Computed values

With r2SCAN meta-GGA, we obtain for Sr2In (space group P-62m) a slope of ln(magnetic moment) vs. ln(volume) of 0.30 and a B of 22.6 GPa.

With r2SCAN+rVV10, we obtain for CoOs(NH3)6(SCN)6 (space group P-1) a 3d-projected electron count per Co site in the occupied bands of 7.4, a centroid of the occupied Co 3d PDOS (E_VBM = 0) of -2.20 eV, a 5d-projected electron count per Os site in the occupied bands of 6.7, a centroid of the occupied Os 5d PDOS (E_VBM = 0) of -2.44 eV, a 2p-projected electron count per C site in the occupied bands of 2.1 and a centroid of the occupied C 2p PDOS (E_VBM = 0) of -4.96 eV.

With r2SCAN meta-GGA, we obtain for LaCrOSe2 (space group C2/m) a 44 component of the elastic stiffness tensor in Voigt notation of 56.3 GPa, a 55 component of the elastic stiffness tensor in Voigt notation of 41.8 GPa, a 66 component of the elastic stiffness tensor in Voigt notation of 60.8 GPa, a 15 component of the elastic stiffness tensor in Voigt notation of -2.0 GPa, a 25 component of the elastic stiffness tensor in Voigt notation of -7.3 GPa and a 35 component of the elastic stiffness tensor in Voigt notation of 1.5 GPa.

Calculations on MgCrPt6 (space group P4/mmm) with r2SCAN meta-GGA yield a Cr spin moment magnitude (with SOC) of 3.06 Bohr magnetons.